DFT results

Fe13Si2 (100) (C2/m), thickness t = 11.3 Å by WC -> vacuum work function 4.21 eV
V3Ti (001) (Cmcm), thickness t = 4.2 Å by MVS -> vacuum work function 3.80 eV
Ir4ScY3 (110) (P4/mmm), thickness t = 9.3 Å by DFT (r2SCAN) -> vacuum work function 3.75 eV
SnPd2Sc2 (100) (P4/mbm), thickness t = 15.0 Å by MS1 -> vacuum work function 3.41 eV
CsNa2Bi (Fm-3m), (110) surface, 8.6 Å film by DFT-PBEsol -> vacuum work function 2.87 eV
YPt2In, (010) film, about 9 Å thick (on the ordered crystal's own axes), with Cd for the outermost In by v2-sregTM -> vacuum work function 4.18 eV
WPt3Ni (C2/c), (110) surface, 8.4 Å film by DFT (r2SCAN) -> vacuum work function 5.06 eV
Rh5ZrSc4 (110) (P4/mmm), thickness t = 9.1 Å by hybrid DFT (HSE06) -> vacuum work function 4.02 eV
LiO3 (010) (Imm2), thickness t = 9.9 Å by DFT-PBEsol (remark: doubtful) -> vacuum work function 6.31 eV
NiCr2B2 (010) (Immm), thickness t = 10.8 Å by hybrid DFT (HSE06) -> vacuum work function 5.37 eV
HfTa5Mo4 (P4/mmm), (110) surface, 6.8 Å film by r²SCAN+rVV10 -> vacuum work function 4.77 eV
GaAuCa2 (110) (Fm-3m), thickness t = 10.2 Å by rMS-RPBEl -> vacuum work function 2.94 eV
TaNi4P2 (P42/mnm), (001) surface, 8.7 Å film by DFT-PBEsol -> vacuum work function 4.82 eV
Co2Cu5 (C2/m), (100) surface, 4.1 Å film by hybrid DFT (HSE06) (remark: doubtful: the cells may be in different spin or electronic states, so their differences needn't come from the stated change) -> vacuum work function 4.42 eV
Hf4NbN4 (I4/m), (001) surface, 9.1 Å film by DFT-PBEsol -> vacuum work function 2.98 eV
PdTe (11-20) (R3m), thickness t = 16.6 Å by hybrid DFT (HSE06) -> vacuum work function 4.99 eV
GaNiRuMg (110) (F-43m), thickness t = 4.2 Å by BEEF-vdW -> vacuum work function 3.96 eV
HfTiAuN (Cmcm), (001) surface, 6.4 Å film by DFT (r2SCAN) -> vacuum work function 3.89 eV
Nb3N (100) (Pnma), thickness t = 13.7 Å by DFT (r2SCAN) -> vacuum work function 3.61 eV
AlZr2N (11-20) (R-3m), thickness t = 9.6 Å by DFT (r2SCAN) -> vacuum work function 3.15 eV
Ag2Te2Se (C2/m), (100) surface, 6.9 Å film by DFT (r2SCAN) -> vacuum work function 4.59 eV
Sc3AsTe (P21/m), (100) surface, 19.2 Å film by r²SCAN+SOC -> vacuum work function 2.69 eV
Al2Ni3 (100) (Fdd2), thickness t = 8.4 Å by DFT (r2SCAN) -> vacuum work function 4.79 eV
Nb4AlC2As (P-6m2), (11-20) surface, 4.8 Å film by AM05 -> vacuum work function 3.57 eV
Ag2MoBr6, neutral Ag vacancy in a sheet, 36-atom cell by DFT (r2SCAN) -> vacuum work function 6.37 eV
Cu7Ag, (100) film, approximately 7 Å thick, with Ni on the outermost Ag sites by DFT (r2SCAN) -> vacuum work function 4.53 eV
Pt2SrSi (11-20) (P6222), thickness t = 7.2 Å by r²SCAN+SOC -> vacuum work function 3.75 eV
CrV, (010) film, around 10 Å thick, {110} surface in the parent cubic setting by DFT-PBEsol -> vacuum work function 4.95 eV
Ag2In3Sn2 (C2/m), (100) surface, 8.3 Å film by hybrid DFT (HSE06) -> vacuum work function 4.01 eV
In3Sr2Ba (110) (P4/mmm), thickness t = 8.6 Å by DFT-PBEsol -> vacuum work function 3.17 eV
Rh3GeBi2 (Cmc21), (100) surface, 11.6 Å film by MS-PBEl -> vacuum work function 4.21 eV
Ga2Y2Mg (100) (P4/mbm), thickness t = 14.6 Å by vdW-DF3-opt2 -> vacuum work function 3.46 eV